DFT results

We ran DD-PBE0 on HSE06 geometries on the boron–boron complex (B_C–B_C) in β-SiC (3C polytype, charge +1, spin 1/2, about Cs symmetry, nucleus: C with 4 Si at 1.84 to 1.91 Å, 3.14 Å from the atom with the most spin) (remark: probably depends on the cell's size) and found that its isotropic HFCC for ¹³C is 3.52 MHz, its anisotropic ¹³C HFC A_aniso (A∥ = A_iso + 2A_aniso) is 4.41 MHz and its N↑ − N↓ in the atom's Voronoi cell is 0.036 electrons. When Hg on C's site in C in Fd-3m (charge -1, spin 1/2, about C3v symmetry, nucleus: C with 4 C at 1.49 to 1.57 Å, 1.49 Å from the atom with the most spin, mean of 3 alike) is calculated with PBEsol on HSE06 geometries (remark: a mean over unlike nuclei or directions), the isotropic HFCC for ¹³C is -12.9 MHz, the anisotropic ¹³C HFC A_aniso (A∥ = A_iso + 2A_aniso) is -0.97 MHz and the N↑ − N↓ in the atom's Voronoi cell is 0.004 electrons.